Calculated properties

| Formula | Symmetry | System | Theory | Result |
|---|---|---|---|---|
| WN2 | Fd-3m | +3.6% biaxial strain in the (001) plane, other dimensions held | DFT-PBEsol | ΔE vs. the undeformed cell 51.40 meV atom⁻¹; average in-plane stress (tensile positive) 8.413 GPa |
| L12 Fe3Pt | Pm-3m | (110) biaxial strain, ε = +2.4% | MACE-MPA-0 (machine-learned potential) | ΔE vs. the undeformed cell 12.77 meV atom⁻¹; average in-plane stress (tensile positive) 6.489 GPa |
| CuC2N3 (copper(I) dicyanamide) | Cmcm | (001) biaxial strain, ε = +2% | optB88-vdW | ΔE vs. the undeformed cell 1.133 meV atom⁻¹; average in-plane stress (tensile positive) 0.675 GPa |
| As1 Ba2 F2 Sb1 Zn2 | P4mm | -1.5% strain along [100], no Poisson relaxation | PET-MAD-S 1.6 (machine-learned potential) | ΔE vs. the undeformed cell 1.631 meV atom⁻¹; tension-positive uniaxial stress -1.553 GPa |
| AgCuF6 | P312 | +2.4% shear strain between [11-20] and [1-100] | PET-OMat-S (machine-learned potential) | ΔE vs. the undeformed cell 0.531 meV atom⁻¹; shear stress 0.555 GPa |
| Cl8 Hg2 Pd1 Rb2 | C2/m | +1.5% shear deformation between [010] and [001] | DFT-PBEsol | ΔE vs. the undeformed cell -0.015 meV atom⁻¹; shear stress 0.025 GPa |
| Ag3AuSe2 | R32 | +2% uniaxial strain along [11-20], other dimensions held | r2SCAN+SOC | ΔE vs. the undeformed cell 1.785 meV atom⁻¹; tension-positive uniaxial stress 1.273 GPa |
| cadmoselite (cadmium selenide) | - | (10-10) biaxial strain, ε = -1% | Stillinger-Weber (force field) | ΔE vs. the undeformed cell 1.899 meV atom⁻¹; average in-plane stress (tensile positive) -1.109 GPa |